DFT results

Ba4Ti11O26 (P1) / r²SCAN / single-crystal elastic constant C44 44.3 GPa / single-crystal elastic constant C55 70.4 GPa / single-crystal elastic constant C66 69.1 GPa / single-crystal elastic constant C14 7.7 GPa / single-crystal elastic constant C15 -0.2 GPa / single-crystal elastic constant C16 0.1 GPa
Pd2In (Pnma) / r²SCAN / single-crystal elastic constant C44 52.7 GPa / single-crystal elastic constant C55 18.8 GPa / single-crystal elastic constant C66 49.4 GPa
Hf4CS5 (C2/m) / r²SCAN / single-crystal elastic constant C46 -9.1 GPa
Ca2InGe2 (P4/mbm) / r²SCAN / single-crystal elastic constant C11 85.4 GPa / single-crystal elastic constant C12 41.7 GPa / single-crystal elastic constant C13 26.6 GPa / single-crystal elastic constant C33 105 GPa / single-crystal elastic constant C44 43.8 GPa / single-crystal elastic constant C66 44.4 GPa
Nd3B2N4 (Immm) / r²SCAN / single-crystal elastic constant C11 256 GPa / single-crystal elastic constant C12 67.5 GPa / single-crystal elastic constant C13 85.5 GPa / single-crystal elastic constant C22 359 GPa / single-crystal elastic constant C23 84.9 GPa / single-crystal elastic constant C33 344 GPa
Fe3Se4S2 (Pm) / r²SCAN / single-crystal elastic constant C46 -16.5 GPa
Y2MnCrO6 (P2_1/c) / r2SCAN+U (remark: elastically unstable) / single-crystal elastic constant C46 -10.6 GPa
V3NiPt4 (Pmmm) / r²SCAN / single-crystal elastic constant C44 135 GPa / single-crystal elastic constant C55 175 GPa / single-crystal elastic constant C66 143 GPa
Hf4AuSi4 (C2/m) / r²SCAN / single-crystal elastic constant C46 12.8 GPa
CuCrS2 (R3m) / r²SCAN / single-crystal elastic constant C11 158 GPa / single-crystal elastic constant C12 56.5 GPa / single-crystal elastic constant C13 68.6 GPa / single-crystal elastic constant C33 219 GPa / single-crystal elastic constant C44 39.4 GPa / single-crystal elastic constant C14 -6.7 GPa
Na2S·5H2O (Cmcm) / r2SCAN+rVV10 / single-crystal elastic constant C11 54.4 GPa / single-crystal elastic constant C12 22.4 GPa / single-crystal elastic constant C13 23.2 GPa / single-crystal elastic constant C22 47.1 GPa / single-crystal elastic constant C23 16.6 GPa / single-crystal elastic constant C33 59.1 GPa
La3Rh2Pt7 (R-3m) / r²SCAN / single-crystal elastic constant C11 262 GPa / single-crystal elastic constant C12 140 GPa / single-crystal elastic constant C13 114 GPa / single-crystal elastic constant C33 267 GPa / single-crystal elastic constant C44 45.4 GPa / single-crystal elastic constant C14 15.5 GPa
YPSe (Pnma) / r²SCAN / single-crystal elastic constant C44 38.8 GPa / single-crystal elastic constant C55 39.5 GPa / single-crystal elastic constant C66 43.1 GPa
YMg2Al9 (R-3m) / r²SCAN / single-crystal elastic constant C11 121 GPa / single-crystal elastic constant C12 57.1 GPa / single-crystal elastic constant C13 47.0 GPa / single-crystal elastic constant C33 134 GPa / single-crystal elastic constant C44 30.9 GPa / single-crystal elastic constant C14 0.2 GPa
SrRhGe2 (Cmcm) / r²SCAN / single-crystal elastic constant C11 126 GPa / single-crystal elastic constant C12 52.4 GPa / single-crystal elastic constant C13 54.6 GPa / single-crystal elastic constant C22 153 GPa / single-crystal elastic constant C23 87.1 GPa / single-crystal elastic constant C33 112 GPa
V3Co4Ga (P4/mmm) / r²SCAN / single-crystal elastic constant C11 363 GPa / single-crystal elastic constant C12 96.3 GPa / single-crystal elastic constant C13 164 GPa / single-crystal elastic constant C33 293 GPa / single-crystal elastic constant C44 127 GPa / single-crystal elastic constant C66 70.2 GPa
KF·4H2O (P2_1/c) / r2SCAN+rVV10 / single-crystal elastic constant C11 33.7 GPa / single-crystal elastic constant C12 16.7 GPa / single-crystal elastic constant C13 17.5 GPa / single-crystal elastic constant C22 31.5 GPa / single-crystal elastic constant C23 18.0 GPa / single-crystal elastic constant C33 35.5 GPa
C5H7ClN2NiO4 (Pna21) / r2SCAN+rVV10 / single-crystal elastic constant C44 28.6 GPa / single-crystal elastic constant C55 10.5 GPa / single-crystal elastic constant C66 8.9 GPa
Mg2Al3B10 (P6/mmm) / r²SCAN / single-crystal elastic constant C11 584 GPa / single-crystal elastic constant C12 82.1 GPa / single-crystal elastic constant C13 -20.6 GPa / single-crystal elastic constant C33 436 GPa / single-crystal elastic constant C44 40.0 GPa
IrGe2 (C2/m) / r²SCAN / single-crystal elastic constant C11 317 GPa / single-crystal elastic constant C12 128 GPa / single-crystal elastic constant C13 91.1 GPa / single-crystal elastic constant C22 197 GPa / single-crystal elastic constant C23 125 GPa / single-crystal elastic constant C33 274 GPa
Zr2Co5AlB2 (P4/mbm) / r²SCAN / single-crystal elastic constant C11 356 GPa / single-crystal elastic constant C12 118 GPa / single-crystal elastic constant C13 144 GPa / single-crystal elastic constant C33 312 GPa / single-crystal elastic constant C44 139 GPa / single-crystal elastic constant C66 124 GPa
Pt2Ge3 (P6_3/mmc) / r²SCAN (remark: elastically unstable) / single-crystal elastic constant C11 184 GPa / single-crystal elastic constant C12 138 GPa / single-crystal elastic constant C13 94.3 GPa / single-crystal elastic constant C33 264 GPa / single-crystal elastic constant C44 -5.4 GPa
AuGeSiP3 (Cm) / r²SCAN / single-crystal elastic constant C44 52.5 GPa / single-crystal elastic constant C55 55.5 GPa / single-crystal elastic constant C66 31.1 GPa / single-crystal elastic constant C15 4.1 GPa / single-crystal elastic constant C25 -13.1 GPa / single-crystal elastic constant C35 16.8 GPa
KCo2In9 (P6/mmm) / r²SCAN / single-crystal elastic constant C11 104 GPa / single-crystal elastic constant C12 39.4 GPa / single-crystal elastic constant C13 25.2 GPa / single-crystal elastic constant C33 89.0 GPa / single-crystal elastic constant C44 36.6 GPa